Simulation summary

Na2VPN4 in I-4 was studied in r2SCAN, where its volume per atom equals 12.4 Å^3/atom.

CuMoSe2F in P-6m2 was studied in r2SCAN, where its ρ equals 6.56 g/cm³, its cohesion energy equals 3.96 eV/atom and its N(EF) equals 0.211 per eV per atom.

Within r2SCAN, La2MgSn2 in P4/mbm is found to have a formation energy from the elements of -0.80 eV/atom.

cuprous aluminum tetrachloride in I-4 was studied in r2SCAN+rVV10, where its ρ equals 2.76 g/cm³, its ΔE vs. competing phases equals 7 meV atom⁻¹ and its cohesion energy equals 3.63 eV/atom.

Within r2SCAN, Cs3MgCl5 in I4/mcm is found to have a volume per atom of 35.4 Å^3/atom.

Within r2SCAN+rVV10, vacancy-ordered double perovskite rubidium hexabromoplatinate is found to have a volume per atom of 30.8 Å^3/atom.

Within r2SCAN, La2YGaO6 in Cmc2_1 is found to have a magnetic moment per atom of 0.00 μB per atom.

a ZrTiAs(001) slab in I4/mmm was studied in PET-MAD, where its transition-state energy for H2 dissociation (MLIP energies and geometries) equals 0.05 eV, its non-dissociative H2 adsorption energy for structures optimised and evaluated with a machine-learning interatomic potential equals -0.12 eV and its H2 dissociation final-state energy EFS (adjacent fragments, ML potential energies and geometries) equals -1.00 eV.

GaAs:Be (35% AlAs, [Be] = 10^17.55 cm⁻³, growth temperature 600 °C, anion share 0.42) was studied in r2SCAN (remark: an upper limit), where its common logarithm of the compensating charge per cubic centimetre equals 12.

Within r2SCAN, UCu4Au in F-43m is found to have a largest atom-resolved magnetic moment of 2.25 μ_B, a μ_0M_s of 0.00 T, a magnitude of the spin polarization at the Fermi level of 0.0 % and an energy change from FM to the most stable non-FM ordering of -52 meV per magnetic atom.

Ba2CuFeO5 in P4/mmm was studied in r2SCAN+U, where its largest atom-resolved magnetic moment equals 3.84 μ_B, its μ_0M_s equals 0.00 T and its energy change from FM to the most stable non-FM ordering equals -67 meV per magnetic atom.

a RaCuP(10-11) slab in P6_3/mmc was studied in r2SCAN+rVV10, where its surface energy γ equals 0.89 J/m2.

Within r2SCAN+rVV10, Cu2SiSe3 in Cc is found to have a volume per atom of 20.4 Å^3/atom.

Within r2SCAN, TlCuSc2Se4 in R3m is found to have a formation energy from the elements of -1.36 eV/atom.

BaCu2 in P6/mmm was studied in r2SCAN, where its ρ equals 5.96 g/cm³, its ΔE vs. competing phases equals 39 meV atom⁻¹, its cohesion energy equals 3.26 eV/atom and its N(EF) equals 0.44 per eV per atom.

MgAs2O6 in P-31m was studied in mBJ, where its calculated difference between the lowest direct gap and the fundamental band gap in mBJ equals 0.09 eV.

B2 TiTc was studied in PBE, where its ρ equals 8.09 g/cm³, its ΔE vs. competing phases equals -191 meV atom⁻¹, its cohesion energy equals 6.58 eV/atom and its N(EF) equals 0.83 per eV per atom.

The (201) surface of CsAu4InS4 in P42/nmc was studied in r2SCAN+rVV10, where its VBM depth below vacuum equals 4.97 eV.

Within the Bethe-Salpeter equation (on r2SCAN's bands), sodium orthoborate in P2_1/c (gap: HSE06) is found to have a lowest singlet exciton binding energy from the Bethe–Salpeter equation of 1.109 eV, a first bright exciton energy above S1 of 822 meV, an offset above S1 of the lowest singlet exciton that is not optically dark of 44 meV, a total oscillator strength per unit volume of the lowest-energy bright exciton of 0.20 per nm³, a lowest bright exciton oscillator strength for optimally polarised light of 0.6 per nm³ and an exciton singlet–triplet splitting of 133.5 meV.

NpAu2In in Fm-3m was studied in r2SCAN, where its formation energy from the elements equals -0.60 eV/atom.

Y2PdAg in Fm-3m was studied in r2SCAN, where its magnetic moment per atom equals 0.00 μB per atom.

Within HSE06, Sr3O(CO4) in I4/mcm is found to have a calculated minimum direct energy gap of 6.60 eV.

Mg7(HPO4)4(PO4)2 in P-1 was studied in r2SCAN, where its optical dielectric constant calculated with r2SCAN equals 2.56.

30 nm As-doped Ge (5×10¹⁹ cm⁻³) on In-doped Ge (1×10¹⁷ cm⁻³), annealed at 700 °C for 0.004 s was studied in r2SCAN solubilities by mass action, with pair-diffusion equations, where its active dopant concentration at the surface equals 1.84 10¹⁹ cm⁻³.